According to SevenNet-0 (machine-learned potential), the tin zinc oxide SnZn3O4 [P3m1, trigonal] (remark: without LO-TO splitting) has a maximum zone-center phonon frequency (no LO-TO splitting) of 508 1/cm.

At the r2SCAN level, Si5C4Ge [Imm2, orthorhombic] (ε_biax = -1.5% in the (001) plane) shows a DOS near EF (about ±0.2 eV) of 0.083 states/eV per atom and a mean biaxial stress (tension positive) of -5.442 GPa.

At the LDA level, Na3TaSe4 [I-43m] shows a lowest zone-center optical phonon frequency (negative if imaginary) of 76.18 1/cm.

According to MEAM (force field), the Mn-Fe compound MnFe3 [P4/mmm, tetragonal] has a cell volume per atom of 11.9 A^3/atom.

According to LDA, Co2PF [R-3m, rhombohedral] has a formation energy per atom of -0.65 eV per atom.

According to rev-vdW-DF2, Ga2Se2Te [R-3m, rhombohedral] (at the lattice parameters of Sb2Se2Te) has a DOS near EF (about ±0.2 eV) of 0.507 states/eV per atom.

According to WC, B2 NiAl [Pm-3m] (-0.8% biaxial strain in the (110) plane) has a calculated band-gap energy of 0.00 eV. Measurements on unstrained NiAl (CsCl structure, Pm-3m) find a band gap of 0 eV (metallic, no gap).

According to GLLB-SC, BC2P [P222_1, orthorhombic] has a calculated minimum direct band gap of 1.230 eV.

At the PBE level, WPt [Pmma] (remark: without LO-TO splitting) shows a maximum zone-center phonon frequency (no LO-TO splitting) of 178 1/cm.

At the r2SCAN level, SnGe3Si12 [R3m, rhombohedral] (ε_biax = -0.75% in the (0001) plane) shows a cell volume per atom of 21.1 A^3/atom.

According to PW91, copper aluminum selenide [Amm2, orthorhombic] (ε_biax = +2% in the (001) plane) has a DOS near EF (about ±0.2 eV) of 0.224 states/eV per atom and a mean magnitude of the group velocity on the Fermi surface of 7.918 10⁵ m/s.

According to PBE, the barium zirconium tin oxide Ba3ZrSn2O9 [Cmmm, orthorhombic] (ε_biax = -0.75% in the (001) plane) has a maximum first-shell bond length around barium of 2.985 Å and a strain along the (001) plane normal of 0.465 %.

At the r2SCAN+rVV10 level, copper antimony diselenide [P4mm, tetragonal] shows a calculated band-gap energy of 0.00 eV. In experiments on CuSbSe2 (Pnma), the band gap is 1.09 eV.

At the PBEsol level, ZrNb3O8 [C222] shows a DOS near EF (about ±0.4 eV) of 0.385 states/eV per atom.

According to GFN1-xTB (tight binding), InGaPAs [P3m1] (at 1 GPa) has a lowest zone-center optical phonon frequency (negative if imaginary) of 35.64 1/cm.

According to PBEsol, V4CN3 [Pm-3m, cubic] (at 7.5 gigapascals) has a DOS near EF (about ±0.2 eV) of 0.691 states/eV per atom, a Voigt–Reuss–Hill shear modulus of 211.1 GPa, a VRH Young's modulus of 533.0 GPa, an elastic tensor component C11 of 783.4 GPa, an elastic tensor component C12 of 168.9 GPa and an elastic tensor component C44 of 163.6 GPa.

According to HSE06@PBE, WMo3Te8 [P-6m2] (-2% uniaxial strain along [11-20]) has a calculated band-gap energy of 1.08 eV.

According to r2SCAN, RbNa3Mn2F12 [P-4m2] has a magnetic moment of 0.33 μB per atom.

At the WC level, the Sc-Pd-Pb compound Sc2Pd2Pb [P4/mbm, tetragonal] shows a cell volume per atom of 19.1 A^3/atom.

According to PBE, the yttrium lanthanum aluminum oxide YLaAl2O6 [P-3m1, trigonal] (at the lattice parameters of YLuAl2O6) has a calculated band-gap energy of 3.94 eV.

According to PBE+U, the magnesium iron silver oxide MgFe4Ag3O8 [C2/m, monoclinic] has a formation energy per atom of -1.33 eV per atom.

According to PBE, Li3AgCl3Br [I4mm, tetragonal] (-1% uniaxial deformation along [110]) has a lowest zone-center optical phonon frequency (negative if imaginary) of 43.65 1/cm and an average high-frequency dielectric constant of 3.347.

At the PBE0@PBE level, the tin hafnium fluoride Sn3HfF10 [Pmmm, orthorhombic] (at 6 gigapascals) shows a calculated minimum direct band gap of 4.088 eV.

According to r2SCAN, SrCaCd4P4 [C2/m] has an avg. NN distance at the P site (7 neighbors) of 2.839 Å.

According to BLYP, CuIn2Al3O8 [Cm] has a maximum local spin moment of 0.103 μB.

At the PBE level, Ru5Cu3 [Im-3m] shows a DOS near EF (about ±0.2 eV) of 1.397 states/eV per atom, an electron spin polarization in an energy window around EF of 48.85 % and a maximum local spin moment of 1.158 μB.

According to PET-OMat-S (machine-learned potential), the magnesium mercury zinc sulfide MgHgZn2S4 [P3m1, trigonal] has a formation energy per atom of -0.77 eV per atom.

According to PET-MAD-S 1.6 (machine-learned potential), ZrSnHf2Si4O16 [Immm, orthorhombic] (ε_biax = -2.4% in the (001) plane) has a total energy per atom referenced to zero strain of 17.82 meV/atom and a mean biaxial stress (tension positive) of -12.28 GPa.

According to LDA, the nickel silicide Ni7Si4 [P-6m2, hexagonal] (ε_biax = +0.5% in the (0001) plane) has a DOS near EF (about ±0.4 eV) of 0.470 states/eV per atom, a total energy per atom referenced to zero strain of 0.910 meV/atom and a mean biaxial stress (tension positive) of 2.559 GPa.

At the HSE06 level, lead ferrotantalate [Fm-3m, cubic] (ferromagnetic (001) planes stacked antiferromagnetically) shows a magnetic moment of 0.00 μB per atom.

According to GW (G0W0 from PBE), the aluminum gallium phosphide AlGa2P3 [I-4m2, tetragonal] has a calculated band-gap energy of 2.19 eV.

According to r2SCAN, the potassium tantalum niobium oxide K2TaNbO6 [P4/mmm, tetragonal] has a calculated band-gap energy of 2.02 eV. Measurements on KTa0.5Nb0.5O3 (alloy) find a band gap of 3.6 eV.